SevenNet-l3i5 (machine-learned potential) gives C1 O8 Si3 in P3 a formation energy from the elements of -2.26 eV atom⁻¹.

DFT-LDA gives HfSiC2 in P63mc (remark: doubtful: it includes the strain energy of another functional's geometry) a formation energy from the elements of -0.04 eV atom⁻¹.

SevenNet-0 (machine-learned potential) gives InB2Sb3 in Fmm2 (remark: doubtful: it includes the strain energy of another functional's geometry) a formation energy from the elements of 0.67 eV atom⁻¹.

MACE-MPA-0 (machine-learned potential) gives Ca2 O6 Pb1 Ru1 in P4/mmm a formation energy from the elements of -1.66 eV atom⁻¹.

MACE-MPA-0 (machine-learned potential) gives InAlSb2 in P3m1 a formation energy from the elements of -0.13 eV atom⁻¹.

SCAN gives KFe2P2 in I4/mmm (remark: doubtful: it includes the strain energy of another functional's geometry) a formation energy from the elements of -0.44 eV atom⁻¹.

DFT (r2SCAN) gives Al2 Cd1 O6 Zn2 in R3m (remark: doubtful: it includes the strain energy of another functional's geometry) a formation energy from the elements of -2.22 eV atom⁻¹.

DFT (PBEsol) predicts that Al2 Ni1 Ti1 in Pmc2$_1$ has a formation energy from the elements of -0.34 eV atom⁻¹.

DFT (PBEsol) predicts that Al3 C6 Ti4 in P6$_3$/mmc has a formation energy from the elements of -0.56 eV atom⁻¹.

DFT (PBEsol) gives Sr4SbNbO8 in C2/m (remark: doubtful: it includes the strain energy of another functional's geometry) a formation energy from the elements of -2.54 eV atom⁻¹.

DFT (PBE) predicts that K2 Na1 Nb3 S9 in P3m1 has a formation energy from the elements of -0.94 eV atom⁻¹.

DFT (PBE) predicts that Nb2GaC MAX phase in P63/mmc has a formation energy from the elements of -0.61 eV atom⁻¹.